| compound | space group | system | method | remark | result |
|---|---|---|---|---|---|
| Al₅Fe₃ | No. 123 | - | r2SCAN meta-GGA | - | lattice constant a 2.934 Å; lattice constant c 11.36 Å; density 5.134 g/cm³; mean distance to the nearest neighbour 2.438 Å; shortest distance between two atoms 2.408 Å |
| TaPtZn2 | P4mm | (110) surface, 6.0 Å film | DFT (PBEsol) | - | density of states within about 0.2 eV of the Fermi level 0.481 states/eV per atom |
| Ag₂In₃La₃Rh | No. 157 | neutral In-on-Ag antisite, 27-atom cell, from the pure elements | SOGGA | doubtful: it includes the strain energy of another functional's geometry | formation energy -0.5 eV |
| F₆Fr₂GaRb | No. 225 | - | r2SCAN meta-GGA | - | theoretical widest gap near the Fermi level 6.825 eV; theoretical gap between filled and empty levels 6.825 eV |